Calculations on a defect pair of magnesium replacing zirconium and germanium replacing zirconium in monoclinic zirconia (P21/c) (charge -1, spin 1/2, about C1 symmetry, nucleus: Zr with 7 O at 2.04 to 2.29 Å, 6.69 Å from the atom with the most spin) with HSE06 (remark: this charge is never the stable one) yield a ⁹¹Zr quadrupole coupling constant CQ of -24.6 MHz, an asymmetry parameter of the electric-field-gradient (EFG) tensor of 0.14 and a net spin within the atom's Voronoi cell of 0.000 electrons.